germanium(IV) sulfide (I-42d), indium on the germanium site (In_Ge), 1 of 16 replaced by HSE (remark: doubtful) => net magnetic moment of the simulation cell (spin only) 1 μ_B